Calculations on WF6 adsorbed on Ru(0001) precovered with 1 ML H in fcc hollows (coverage 0.99 per nm², intact) with r2SCAN+rVV10 yield a closest nonbonded contact between adsorbate F and surface Ru of 3.38 Å and a maximum change in W–F bond length upon adsorption of 0.011 Å.